Mg3VO4 (space group Pm-3m)
functional: HSE06, on the structure from r2SCAN+U, of the electrons alone, at long wavelengths
refractive index n (HSE06): 1.873
HSE06 birefringence: 0.000

Cu3PSe4 (space group I-42m), temperature: 300
functional: HSE06
HSE06 BTE lattice thermal conductivity κ_L in the best-conducting direction at 300 K: 2.55 W/m-K
average lattice thermal conductivity without isotope scattering at 300 K from the Boltzmann transport equation using HSE06: 2.41 W/m-K
4-phonon scattering normalised by total scattering for heat-transporting modes at 300 K (phonon Boltzmann equation, HSE06 hybrid DFT): 15.0 %
phonon mean free path at which the normalized cumulative κ_L reaches 0.5 (BTE with HSE06, T = 300 K): 78.3 nm
κ_lat (a axis, 300 K, HSE06 BTE): 2.33 W/m-K
phononic thermal conductivity κ_ph parallel to the crystallographic b axis at 300 K from the BTE at the HSE06 level: 2.33 W/m-K

Ca3Au2Bi2 (space group Cmmm)
functional: GGA-PBEsol
mass per unit volume: 8.48 g cm⁻³
formation energy with respect to competing phases: 20 meV atom⁻¹
N(E_F): 0.34 per eV per atom

Ti4Co7Si6 (space group Im-3m)
functional: r²SCAN
λ⟨ω²⟩ (r2SCAN, with any SOC correction): 288 meV²
Allen–Dynes logarithmic average frequency: 25.9 meV

BiZn2VO6 (space group P-1)
functional: r2SCAN+rVV10
formation energy: -1.96 eV atom⁻¹

Ag2HgSnSe2S2 (space group C2)
functional: HSE06
calculated band gap E_g: 0.85 eV

Sc8N5(0001) surface (space group R-3m)
functional: r²SCAN
WF: 4.54 eV

Hf3Al4C6 (space group R-3m)
functional: r²SCAN
r2SCAN product λ⟨ω²⟩ of EPC constant and mean square phonon frequency: 668 meV²
r2SCAN logarithmically averaged phonon energy ħω_log: 37.6 meV